{"compound": "BaWO4", "space_group": "P21/m", "method": "r2SCAN meta-GGA", "shortest W nearest-neighbor distance [Å]": 1.801}
{"compound": "strontium tungsten oxide", "space_group": "P2/c", "method": "DFT (PBEsol)", "shortest W nearest-neighbor distance [Å]": 1.791}